With r2SCAN meta-GGA, we obtain for LaNiRhAl5 [Imm2] a volume of 17.7 Å³/atom.

Calculations on AsKO₅Tc [P-1, triclinic] with r2SCAN meta-GGA yield a volume of 13.0 Å³/atom.

Calculations on ordered Mg₀.₂₅Hg₀.₇₅O [P-1, triclinic] with r2SCAN+rVV10 yield a volume of 14.1 Å³/atom.

With r2SCAN meta-GGA, we obtain for N₄Nb₂Ni [C2/c, monoclinic] a volume of 11.7 Å³/atom.

Calculations on CW₉ [C2/m, monoclinic] with r2SCAN meta-GGA yield a volume of 14.8 Å³/atom.

Calculations on Cu2NbO4F [P21/c] with r2SCAN meta-GGA yield a volume of 11.8 Å³/atom.

With r2SCAN meta-GGA, we obtain for Mn₄NbRh₃ [P-6m2, hexagonal] a volume of 14.5 Å³/atom.

Calculations on B₃Co₃Mn₂Mo [Pmma, orthorhombic] with r2SCAN meta-GGA yield a volume of 9.8 Å³/atom.

Calculations on CdHoMnO₆Sc [Pc, monoclinic] with r2SCAN+U yield a volume of 11.2 Å³/atom.

Calculations on Mo₃N₅SiSn [P1, triclinic] with r2SCAN+rVV10 yield a volume of 13.0 Å³/atom.

With r2SCAN meta-GGA, we obtain for Cr₂MnNa₂Se₆ [C2/m, monoclinic] a volume of 22.2 Å³/atom.

Calculations on CoFO₂Sr [P2₁/c, monoclinic] with r2SCAN+U yield a volume of 12.7 Å³/atom.